DFT results

Task: estimate the HSE06 hybrid DFT result for H interstitial close to the Si(110)/SiO2 interface (3.4 Å deep in the Si from interface 2, bonds to 2 Si at charge +1 vs. 1 Si at charge -1) (remark: one site in one model; its depth differs with its charge; this method missed its lab check).
Answer: (+1/-1) charge transition level above the Si VBM 0.89 eV, (+1/-1) charge transition level below the CBM of Si 0.23 eV, (+1/-1) charge transition level above the VBM of amorphous SiO2 4.49 eV and Ec − E(+1/-1), amorphous SiO2 2.99 eV

Task: estimate the HSE06 hybrid DFT result for an O vacancy near the interface of a HfO2 and SiO2 bilayer on Si(001), HfO2 outermost (0.5 Å into the amorphous SiO2 from interface 2, the first interface of SiO2 with HfO2, at a site bonded to 2 Hf + 1 Si) (remark: one site in one model; one charge is only metastable; the defect moves or rebonds away from this site; a nearby site is lower; a lower state of another sort isn't counted; this method missed its lab check).
Answer: (+2/+1) charge transition level above the Si VBM 1.63 eV, (+2/+1) charge transition level below the CBM of Si -0.51 eV, (+2/+1) charge transition level above the VBM of amorphous SiO2 5.17 eV, Ec − E(+2/+1), amorphous SiO2 2.30 eV, (+2/+1) charge transition level above the VBM of amorphous HfO2 4.83 eV and Ec − E(+2/+1), amorphous HfO2 0.72 eV

Q: What does HSE06 hybrid DFT give for H interstitial close to the Si(001)/Si3N4 interface (0.3 Å into the Si from interface 2, bonded to 1 N at charge +1, bonded to 1 N at charge -1) (remark: one site in one model; the H stays a proton, with its electrons on the stack's own atoms; this method missed its lab check)?
A: The (+1/0) charge transition level above the Si VBM is 0.85 eV, the (+1/0) charge transition level below the CBM of Si is 0.28 eV, the (+1/0) charge transition level above the VBM of amorphous Si3N4 is 2.28 eV and the Ec − E(+1/0), amorphous Si3N4 is 2.16 eV.

Task: estimate the TASK result for H interstitial close to the Si(001)/Si4O5N2 interface (2.4 Å deep in the Si from interface 1, bonds to 2 Si at charge +1 vs. 1 Si at charge -1) (remark: one site in one model; its depth differs with its charge; the same calculation in HSE06 missed its lab check).
Answer: (+1/-1) charge transition level above the Si VBM 0.62 eV

Q: What does HSE06 hybrid DFT give for an O-vacancy center plus extra F in the near-interface region of the HfO2/Si(001) structure (0.3 Å into the amorphous HfO2 from interface 1, the upper (001) face of Si against HfO2) (remark: one site in one model; a metastable level; this method missed its lab check)?
A: The (0/-1) charge transition level above the Si VBM is 0.76 eV.